HSE06 on r2SCAN geometries predicts that an O atom (bonded to 2 In and 1 Ga; 3.19 Å from the defect) at interstitial H (charge -1; as a hydroxyl; nearest metals Ga at 2.6 Å, Ga at 2.6 Å, Ga at 2.7 Å, Ga at 2.8 Å and Ga at 3.0 Å) in amorphous indium gallium oxide with an atomic In:Ga ratio of 1:5 (remark: such values missed their lab check; a learned potential made the glass; metals trap two of the electrons, and in HSE06 such forms are almost never as stable as charge +1; includes a lasting rearrangement of the glass) has a ¹⁷O C_Q of 5.99 MHz. r²SCAN predicts that an O atom (bonded to 1 In, 1 Ga and 1 Zn; 3.99 Å from the defect) at interstitial H (charge +1; as a hydroxyl; nearest metals Zn at 2.3 Å, Zn at 2.4 Å, Zn at 2.6 Å, In at 2.8 Å and Zn at 3.0 Å) in amorphous phase of In-Ga-Zn-O with 5:1:3 cation stoichiometry (remark: such values missed their lab check; a learned potential made the glass) has a ¹⁷O C_Q of 5.77 MHz and an asymmetry parameter η of the electric field gradient tensor of 0.12. r²SCAN gives an O atom (bonded to 2 Ga and 1 Zn; to 2 Ga without the defect; 3.27 Å from the defect) at interstitial H (charge +1; as a hydroxyl; nearest metals Ga at 2.3 Å, Ga at 2.4 Å, Ga at 2.6 Å, Ga at 3.3 Å and Ga at 3.3 Å) in amorphous gallium zinc oxide with an atomic Ga:Zn ratio of 2:1 (remark: such values missed their lab check; a learned potential made the glass) a ¹⁷O C_Q of -6.34 MHz and an asymmetry parameter η of the electric field gradient tensor of 0.69. r²SCAN predicts that an O atom (bonded to 2 In and 1 Ga at 1.84 to 2.24 Å) in amorphous indium gallium oxide with an atomic In:Ga ratio of 1:1 (defect-free, quenched sample 8) (remark: such values missed their lab check; a learned potential made the glass; the sign means little, as η is near 1) has a ¹⁷O C_Q of 4.63 MHz and an asymmetry parameter η of the electric field gradient tensor of 0.91. r²SCAN gives an O atom (bonded to 1 In and 3 Zn; 3.39 Å from the defect) at an O vacancy (charge 0; the missing O was bonded to 1 In and 3 Zn; nearest metals Zn at 1.7 Å, Zn at 1.8 Å, In at 2.2 Å, Zn at 2.7 Å and In at 3.0 Å) in amorphous In-Zn oxide (In:Zn = 1:2) (remark: such values missed their lab check; a learned potential made the glass; it may ionize in a larger cell; includes a lasting rearrangement of the glass; the sign means little, as η is near 1) a ¹⁷O C_Q of 2.10 MHz and an asymmetry parameter η of the electric field gradient tensor of 0.93. LAK on r2SCAN geometries predicts that an O atom (bonded to 1 Ga and 3 Zn; 3.55 Å from the defect) at two interstitial H from a split H2 (charge 0; as one H on metal and a hydroxyl; the metals nearest to either H are Zn at 1.6 Å, Zn at 2.5 Å, In at 2.6 Å, In at 2.6 Å and In at 2.8 Å) in amorphous phase of In-Ga-Zn-O with 1:1:2 cation stoichiometry (remark: such values missed their lab check; a learned potential made the glass; the sign means little, as η is near 1) has a ¹⁷O C_Q of -1.12 MHz. r²SCAN predicts that an O atom (bonded to 2 In, 1 Ga and 1 Zn; 3.59 Å from the defect) at interstitial H (charge -1; as H on metal; nearest metals In at 1.9 Å, In at 2.0 Å, In at 2.7 Å, In at 2.9 Å and In at 3.5 Å) in amorphous In-Ga-Zn oxide (In:Ga:Zn = 4:1:1) (remark: such values missed their lab check; a learned potential made the glass; usually not the lowest form at this charge) has a ¹⁷O C_Q of -2.30 MHz and an asymmetry parameter η of the electric field gradient tensor of 0.41. HSE06 on r2SCAN geometries gives an O atom (bonded to 3 In at 2.07 to 2.12 Å) (the higher in coupling of 2 such) in amorphous phase of In-Ga-Zn-O with 10:1:1 cation stoichiometry (defect-free, quenched sample 6) (remark: such values missed their lab check; a learned potential made the glass) a ¹⁷O C_Q of 2.69 MHz. r²SCAN gives an O atom (bonded to 2 Ga and 1 Zn; to 2 Ga and 2 Zn without the defect; 2.41 Å from the defect) at an O vacancy holding one H (charge -1; as H on metal; the missing O was bonded to 1 Ga and 3 Zn; nearest metals Zn at 1.9 Å, Zn at 2.0 Å, Ga at 2.1 Å, Zn at 2.7 Å and Ga at 2.8 Å) in amorphous In-Ga-Zn oxide (In:Ga:Zn = 1:3:6) (remark: such values missed their lab check; a learned potential made the glass; metals trap two of the electrons, and in HSE06 such forms are almost never as stable as charge +1) a ¹⁷O C_Q of -3.58 MHz and an asymmetry parameter η of the electric field gradient tensor of 0.86. LAK on r2SCAN geometries gives an O atom (bonded to 3 In; 2.67 Å from the defect) at interstitial H (charge -1; as H on metal; nearest metals Zn at 1.7 Å, In at 2.1 Å, In at 2.2 Å, In at 3.0 Å and In at 3.0 Å) in amorphous indium zinc oxide with an atomic In:Zn ratio of 2:1 (remark: such values missed their lab check; a learned potential made the glass; usually not the lowest form at this charge) a ¹⁷O C_Q of 3.72 MHz. HSE06 on r2SCAN geometries predicts that an O atom (bonded to 2 In and 2 Zn; 3.59 Å from the defect) at an O vacancy (charge 0; the missing O was bonded to 2 In and 1 Zn; nearest metals In at 1.2 Å, In at 2.1 Å, Zn at 2.2 Å, Zn at 3.1 Å and In at 3.4 Å) in amorphous In-Zn oxide (In:Zn = 5:1) (remark: such values missed their lab check; a learned potential made the glass) has a ¹⁷O C_Q of 2.68 MHz. r²SCAN predicts that an O atom (bonded to 2 Ga and 1 Zn; 3.15 Å from the defect) at interstitial H (charge -1; as a hydroxyl; nearest metals Ga at 2.3 Å, Ga at 2.3 Å, Zn at 3.0 Å, Ga at 3.0 Å and Ga at 3.1 Å) in amorphous gallium zinc oxide with an atomic Ga:Zn ratio of 5:1 (remark: such values missed their lab check; a learned potential made the glass; the structure isn't a minimum in HSE06; metals trap two of the electrons) has a ¹⁷O C_Q of 5.08 MHz and an asymmetry parameter η of the electric field gradient tensor of 0.49. HSE06 on r2SCAN geometries predicts that an O atom (bonded to 2 Ga; to 2 Ga and 1 Zn without the defect; 1.58 Å from the defect) at interstitial H (charge -1; as a hydroxyl; nearest metals Zn at 2.2 Å, Ga at 2.5 Å, Zn at 2.5 Å, Zn at 2.7 Å and Ga at 3.0 Å) in amorphous gallium zinc oxide with an atomic Ga:Zn ratio of 1:1 (remark: such values missed their lab check; a learned potential made the glass; metals trap two of the electrons) has a ¹⁷O C_Q of -5.44 MHz. HSE06 on r2SCAN geometries gives an O atom (bonded to 3 In; 2.80 Å from the defect) at interstitial H (charge -1; as a hydroxyl; nearest metals Zn at 2.3 Å, Zn at 2.4 Å, In at 2.6 Å, Ga at 2.6 Å and Ga at 2.7 Å) in amorphous phase of In-Ga-Zn-O with 2:3:1 cation stoichiometry (remark: such values missed their lab check; a learned potential made the glass; metals trap two of the electrons, and in HSE06 such forms are almost never as stable as charge +1; includes a lasting rearrangement of the glass) a ¹⁷O C_Q of 5.11 MHz. HSE06 on r2SCAN geometries predicts that an O atom (bonded to 2 In and 1 Ga at 1.86 to 2.12 Å) in amorphous indium gallium oxide with an atomic In:Ga ratio of 3:1 (defect-free, quenched sample 7) (remark: such values missed their lab check; a learned potential made the glass) has a ¹⁷O C_Q of 6.70 MHz. HSE06 on r2SCAN geometries gives an O atom (bonded to 1 In, 1 Ga and 1 Zn; 2.99 Å from the defect) at interstitial H (charge +1; as a hydroxyl; nearest metals Zn at 2.5 Å, Zn at 2.5 Å, Ga at 2.5 Å, In at 2.7 Å and In at 3.2 Å) in amorphous phase of In-Ga-Zn-O with 2:1:2 cation stoichiometry (remark: such values missed their lab check; a learned potential made the glass) a ¹⁷O C_Q of 4.22 MHz. HSE06 on r2SCAN geometries predicts that an O atom (bonded to 1 Ga and 2 Zn; 3.13 Å from the defect) at interstitial H (charge -1; as a hydroxyl; nearest metals Zn at 2.5 Å, Zn at 2.6 Å, In at 2.8 Å, Ga at 2.9 Å and Zn at 3.1 Å) in low-density amorphous InGaZnO4 (5.24 g/cm³) (remark: such values missed their lab check; a learned potential made the glass; the structure isn't a minimum in HSE06; metals trap two of the electrons, and in HSE06 such forms are almost never as stable as charge +1) has a ¹⁷O C_Q of 4.67 MHz. HSE06 on r2SCAN geometries predicts that an O atom (bonded to 4 In; 3.42 Å from the defect) at interstitial H (charge -1; as a hydroxyl; nearest metals In at 2.5 Å, In at 2.7 Å, In at 2.9 Å, In at 2.9 Å and In at 3.1 Å) in amorphous-phase In2O3 (remark: such values missed their lab check; a learned potential made the glass; the structure isn't a minimum in HSE06; it may ionize in a larger cell; metals trap two of the electrons, and in HSE06 such forms are almost never as stable as charge +1) has a ¹⁷O C_Q of 2.02 MHz. LAK on r2SCAN geometries predicts that an O atom (bonded to 3 Ga; 3.61 Å from the defect) at interstitial H (charge +1; as a hydroxyl; nearest metals Ga at 2.4 Å, Ga at 2.7 Å, Ga at 3.1 Å, Ga at 3.3 Å and Ga at 3.3 Å) in amorphous Ga2O3 (remark: such values missed their lab check; a learned potential made the glass) has a ¹⁷O C_Q of 5.89 MHz. LAK on r2SCAN geometries predicts that an O atom (bonded to 2 Ga and 2 Zn; 2.90 Å from the defect) at an O vacancy holding one H (charge -1; as H on metal; the missing O was bonded to 1 Ga and 2 Zn; nearest metals Zn at 1.6 Å, Ga at 1.6 Å, Zn at 2.6 Å, Zn at 2.7 Å and Zn at 3.4 Å) in amorphous phase of In-Ga-Zn-O with 2:1:1 cation stoichiometry (remark: such values missed their lab check; a learned potential made the glass; it may ionize in a larger cell; metals trap two of the electrons, and in HSE06 such forms are almost never as stable as charge +1) has a ¹⁷O C_Q of -2.06 MHz. r²SCAN predicts that an O atom (bonded to 3 In and 1 Zn; 3.84 Å from the defect) at an O vacancy holding one H (charge +1; as H on metal; the missing O was bonded to 2 In, 1 Ga and 1 Zn; nearest metals In at 2.0 Å, In at 2.1 Å, Ga at 2.7 Å, Zn at 2.9 Å and Zn at 3.0 Å) in amorphous In-Ga-Zn oxide (In:Ga:Zn = 3:2:1) (remark: such values missed their lab check; a learned potential made the glass) has a ¹⁷O C_Q of 5.31 MHz and an asymmetry parameter η of the electric field gradient tensor of 0.03. HSE06 on r2SCAN geometries gives an O atom (neighbours Ga at 1.77 Å (which has 5 O), Ga at 1.82 Å (5 O); 2.56 Å from the defect) at interstitial H (charge -1; as H on metal; nearest metals In at 1.8 Å, In at 2.2 Å, In at 2.8 Å, Ga at 3.6 Å and In at 3.6 Å) in amorphous phase of In-Ga-Zn-O with 3:1:1 cation stoichiometry (remark: such values missed their lab check; a learned potential made the glass; the structure isn't a minimum in HSE06; usually not the lowest form at this charge; includes a lasting rearrangement of the glass; the sign means little, as η is near 1) a ¹⁷O C_Q of -5.54 MHz and an asymmetry parameter η of the electric field gradient tensor of 0.96. LAK on r2SCAN geometries predicts that an O atom (bonded to 2 In and 3 Zn; to 2 In and 2 Zn without the defect; 3.99 Å from the defect) at an O vacancy (charge 0; the missing O was bonded to 1 In, 1 Ga and 2 Zn; nearest metals Ga at 1.4 Å, Zn at 1.6 Å, Zn at 1.7 Å, In at 2.7 Å and Zn at 3.3 Å) in amorphous phase of In-Ga-Zn-O with 5:1:6 cation stoichiometry (remark: such values missed their lab check; a learned potential made the glass) has a ¹⁷O C_Q of -3.46 MHz. r²SCAN gives an O atom (bonded to 1 Ga and 3 Zn; 3.42 Å from the defect) at an O vacancy (charge 0; the missing O was bonded to 1 Ga and 2 Zn; nearest metals Ga at 1.5 Å, Zn at 1.5 Å, Zn at 2.1 Å, Ga at 3.2 Å and Zn at 3.4 Å) in amorphous gallium zinc oxide with an atomic Ga:Zn ratio of 1:2 (remark: such values missed their lab check; a learned potential made the glass) a ¹⁷O C_Q of 1.44 MHz and an asymmetry parameter η of the electric field gradient tensor of 0.39. r²SCAN predicts that an O atom (bonded to 3 In; 3.38 Å from the defect) at interstitial H (charge -1; as a hydroxyl; nearest metals Zn at 2.5 Å, In at 2.7 Å, Zn at 2.7 Å, Zn at 2.8 Å and In at 3.1 Å) in amorphous phase of In-Ga-Zn-O with 2:1:3 cation stoichiometry (remark: such values missed their lab check; a learned potential made the glass; metals trap two of the electrons, and in HSE06 such forms are almost never as stable as charge +1; includes a lasting rearrangement of the glass) has a ¹⁷O C_Q of 4.52 MHz and an asymmetry parameter η of the electric field gradient tensor of 0.47. r²SCAN predicts that an O atom (bonded to 3 In and 1 Zn; 3.26 Å from the defect) at interstitial H (charge +1; as a hydroxyl; nearest metals Zn at 2.2 Å, In at 2.6 Å, In at 2.7 Å, In at 2.7 Å and In at 2.9 Å) in amorphous indium zinc oxide with an atomic In:Zn ratio of 1:1 (remark: such values missed their lab check; a learned potential made the glass) has a ¹⁷O C_Q of -1.96 MHz and an asymmetry parameter η of the electric field gradient tensor of 0.87. HSE06 on r2SCAN geometries predicts that an O atom (bonded to 2 Ga and 1 Zn at 1.83 to 1.96 Å) in amorphous Ga-Zn oxide (Ga:Zn = 1:5) (defect-free, quenched sample 4) (remark: such values missed their lab check; a learned potential made the glass) has a ¹⁷O C_Q of 5.15 MHz. LAK on r2SCAN geometries predicts that an O atom (bonded to 3 In and 1 Zn; 3.44 Å from the defect) at an O vacancy with one H 3.4 Å away (charge -1; as H on metal; the missing O was bonded to 3 In and 1 Zn; the metals nearest to the vacant site are In at 1.7 Å, Zn at 2.0 Å, Zn at 2.2 Å, Zn at 2.7 Å and Zn at 3.0 Å) in amorphous indium zinc oxide with an atomic In:Zn ratio of 1:3 (remark: such values missed their lab check; a learned potential made the glass; it may ionize in a larger cell; metals trap two of the electrons, and in HSE06 such forms are almost never as stable as charge +1) has a ¹⁷O C_Q of -1.79 MHz. r²SCAN predicts that an O atom (bonded to 3 In and 1 Ga at 1.95 to 2.43 Å) in amorphous In-Ga oxide (In:Ga = 2:1) (defect-free, quenched sample 5) (remark: such values missed their lab check; a learned potential made the glass; the sign means little, as η is near 1) has a ¹⁷O C_Q of -2.13 MHz and an asymmetry parameter η of the electric field gradient tensor of 0.91. r²SCAN predicts that an O atom (bonded to 2 In and 2 Ga at 1.91 to 2.39 Å) in amorphous indium gallium oxide with an atomic In:Ga ratio of 1:2 (defect-free, quenched sample 3) (remark: such values missed their lab check; a learned potential made the glass) has a ¹⁷O C_Q of 2.83 MHz and an asymmetry parameter η of the electric field gradient tensor of 0.08. r²SCAN gives an O atom (neighbours Ga at 1.82 Å (which has 3 O), Ga at 1.87 Å (4 O), In at 2.38 Å (5 O); 2.36 Å from the defect) at an O vacancy holding one H (charge +1; as H on metal; the missing O was bonded to 1 In and 2 Ga; nearest metals Ga at 1.9 Å, In at 2.1 Å, Ga at 2.4 Å, Zn at 2.8 Å and In at 3.6 Å) in amorphous phase of In-Ga-Zn-O with 1:2:1 cation stoichiometry (remark: such values missed their lab check; a learned potential made the glass) a ¹⁷O C_Q of 6.80 MHz and an asymmetry parameter η of the electric field gradient tensor of 0.26. r²SCAN predicts that an O atom (bonded to 2 Ga and 1 Zn at 1.81 to 1.95 Å) in amorphous In-Ga-Zn oxide (In:Ga:Zn = 1:4:1) (defect-free, quenched sample 6) (remark: such values missed their lab check; a learned potential made the glass) has a ¹⁷O C_Q of 4.98 MHz and an asymmetry parameter η of the electric field gradient tensor of 0.40.